DFT results

* Li2UN2 (space group P-3m1): mBEEF (remark: doubtful: it includes the strain energy of another functional's geometry) formation energy from the elements -0.96 eV/atom
* Mg2ScSbO6 (space group R3): r2SCAN computed width of the largest electronic gap close to EF 4.633 eV, computed E_gap (HOMO-LUMO) 4.633 eV